Computed values

Compound & Symmetry & Theory & Result \\
\hline
NiZn2O4 & Imma, no. 74 & r²SCAN+U & volumetric mass density 5.94 g/cm3 \\
HgAg2Rb2Cl6 & R-3m, no. 166 & r²SCAN+rVV10 shifted to the HSE06 gap & n∞ 1.83; high-frequency dielectric constant 3.35; refractive index n (λ = 589 nm) 1.91; birefringence in the long-wavelength limit 0.065; Δn(589 nm) 0.105; direct absorption onset at α = 1 μm⁻¹ 2.59 eV \\
RaSrYNbO6 & C2/c & r²SCAN & Ra-site Vzz 4.57 ×10²¹ V/m²; ηQ(Ra) 0.31; Sr-site Vzz -5.24 ×10²¹ V/m²; ηQ(Sr) 0.42; Sr quadrupolar coupling constant CQ (absolute value) 38.6 MHz; highest Sr NQR frequency 6.35 MHz \\
Cr3K2Cl2F6 & P2_1/c, no. 14 & HSE & calculated smallest valence-to-conduction band separation at the same k-point 4.04 eV \\